DFT results

* CoIn2TiN4 (P-6m2, #187): PET-OMat-S (machine-learned potential) atomic volume 13 A^3/atom